DFT results

| Formula | Symmetry | Functional | Bulk modulus B$_0$ [GPa] |
|---|---|---|---|
| Ba3 Sn1 | No. 176 | r2SCAN meta-GGA | 11 |
| Cl3 Hg2 K1 O3 S1 | No. 36 | r2SCAN+rVV10 | 19 |
| C$_{12}$H$_6$O$_2$S$_2$ | No. 14 | r2SCAN+rVV10 | 14 |
| Hf1 Se1 Ti2 | No. 63 | r2SCAN meta-GGA | 139 |
| barium hexaselenohypodiphosphate (Ba$_2$P$_2$Se$_6$) | No. 14 | r2SCAN+rVV10 | 29 |
| P1 Se1 Te2 Y4 | No. 10 | r2SCAN+rVV10 | 76 |
| Sr2Au3ZnAl4 | P-4m2 | r2SCAN meta-GGA | 78 |
| C$_6$H$_4$FeN$_3$O$_4$S | No. 2 | r2SCAN+rVV10 | 12 |
| B2 Nb1 Ru5 Y2 | No. 127 | r2SCAN meta-GGA | 213 |
| Fe1 Ga1 O4 Zn1 | No. 74 | r2SCAN+U | 190 |
| Cu1 Ga2 In1 | No. 63 | r2SCAN meta-GGA | 73 |
| CaMn3Sn4O12 | Im-3 | r2SCAN+U | 186 |